Simulation summary

CaBiZnO2(AsO4) (P21/c) by r2SCAN => density 5.62 g/cm³, cohesive energy 4.49 eV/atom
β-FeSi2 by HSE06 => calculated band gap 1.60 eV [experiment: band gap = 0.85 eV (β, direct, approximate)]
BiHfTaO6 (Pna21) by r2SCAN => calculated band gap 3.96 eV
Pd4Au2Hg2Sb (Cmmm) by r2SCAN => net moment 0.00 μB per atom
Zr2Ti3Si4 (P41212) by r2SCAN => volume 16.2 Å³ per atom
ThAl2 (P6/mmm), (11-22) surface by r2SCAN => work function 3.83 eV
ordered Sn0.1Si0.9 (I-4), (132) surface by r2SCAN (remark: may be polar) => surface energy 1.54 J/m²
Ca6Mg21Si2 (R3m) by r2SCAN => shear modulus 21 GPa, Young's modulus 53 GPa
Mo2Sn30Ge15Si15Sb2 (P1) by r2SCAN => density 5.05 g/cm³, energy above competing phases 236 meV/atom, cohesive energy 3.60 eV/atom
Ta2ZnC (P-3m1), (0001) surface, slab: large by r2SCAN => adsorption energy of CO by r2SCAN -0.57 eV
In2CrTe4 (C2) by r2SCAN => volume 34.7 Å³ per atom
InTe2 (I4/mcm) by r²SCAN+rVV10 => volume 30.9 Å³ per atom
Pt3In2 (P63/mmc) by r2SCAN => volume 18.9 Å³ per atom
MoOsB4 (Pnma) by r2SCAN => energy of formation -0.37 eV per atom
ScNi3 (R-3m) by r2SCAN => calculated band gap 0.00 eV
CsAgSiTe3 (Cmcm) by HSEsol => net moment 0.00 μB per atom
BaRh2SiAs (Cmcm) by r2SCAN => energy of formation -0.94 eV per atom
ScMgFe2Ir4 (P4/mmm) by r2SCAN => net moment 1.13 μB per atom
α-Zr5Si4 by r2SCAN => bulk modulus 140 GPa
V14Mo14O76Se (R3) by r²SCAN+rVV10 => energy of formation -2.16 eV per atom
ordered Mg0.5Zn0.5Te (I-42d) by r2SCAN => volume 31.2 Å³ per atom
KSc6Zr2N9 (Cmmm) by r2SCAN => energy of formation -1.82 eV per atom
α-LaB3O6, (100) surface by r2SCAN => surface energy 0.50 J/m²
TaPt2 (Cmcm), neutral Va_Pt defect by r2SCAN => change of the net moment by a vacancy 0.00 μB